Simulation summary

Zn4Ga3Al5O16 (zinc gallium aluminum oxide) (No. 155), Au_{i} by r2SCAN, against HSE06's band edges → ionisation energy of the defect's deepest level with respect to the closer band edge 1.17 eV
Ti-Pd-Zn compound Ti6PdZn (No. 53) by r2SCAN+rVV10 (remark: the magnetic order is undecided) → largest atomic magnetic moment 0.33 μB, J_s 0.00 T, absolute DOS spin polarization at E_F 0.00 %, FM stabilisation energy against the most favourable competing order -4 meV per magnetic atom
BiZn3O3F5 (No. 11) by DD-r2SCANH with spin-orbit coupling → calculated E_gap 3.03 eV
CsCuHgSnS4 (No. 5) by r2SCAN+rVV10 → magnetic moment 0.00 μB/atom
Li4Zn2GaVS8 (No. 5) by r2SCAN+rVV10 → average volume per atom 19.9 A^3/atom
Ca2MgAgCd2As4 (C2/m), neutral Ca vacancy by DFT (r2SCAN) → vacancy-induced Δμ_tot 0.00 μB
L21 Fe2TiSi(311) surface, ISPIN = 1 by DFT (PBEsol) → surface energy γ 3.60 J/m2
K24Hg4BiAsTe10 (No. 160) by DFT (r2SCAN) → electronic contribution to the dielectric constant from r2SCAN 4.06
MgFe2Rh4Hg2H (I4/mmm), face: (0 0 1) by DFT (r2SCAN) → surface energy weighted by Wulff facet area fractions 0.77 J/m2, fraction of the Wulff shape covered by the predominant {hkl} family 65 %, flatness of the equilibrium crystal habit 3.8, elongation of the equilibrium crystal shape 1, particle sphericity from the Wulff construction 0.69, formation energy of a 5-nanometer particle -0.101 eV atom⁻¹
Al13O20 (aluminum oxide) (No. 12) by DFT (r2SCAN) (remark: the magnetic order is undecided) → largest atomic magnetic moment 0.24 μB, J_s 0.04 T, absolute DOS spin polarization at E_F 100 %, FM stabilisation energy against the most favourable competing order 0.0 meV per magnetic atom
AgIn2PN4 (Pmn21) by DFT (r2SCAN) → average volume per atom 13.2 A^3/atom
TlSbO2 (No. 15) by DFT (r2SCAN) → average volume per atom 21.3 A^3/atom
Bi2SeS2 (No. 166) by HSE06+D3 → formation energy from the elements -0.38 eV atom⁻¹
Ni8Cu3Ga4Ge4 (nickel copper gallium germanide) (No. 38) by DFT (r2SCAN) → magnetic moment 0.00 μB/atom
Li5GeS2 (No. 164) by r2SCAN+rVV10 → magnetic moment 0.00 μB/atom
Al8CO4N4 (No. 1), temperature: 1600 by PET-MAD, by classical dynamics at 300 K → linear CTE at 300 K (MD, universal potential) 6.3 ×10⁻⁶ K⁻¹